| crystal | symmetry | method | density [g/cm³] | mean distance to the nearest neighbour [Å] | lattice constant a [Å] | lattice constant b [Å] | lattice constant c [Å] | mean distance from the Fe site to its 6 nearest neighbours [Å] |
|---|---|---|---|---|---|---|---|---|
| F4FeMg | Cmmm, orthorhombic | DFT-PBEsol | 3.777 | 1.994 | 6.672 | 6.801 | 3.026 | 2.064 |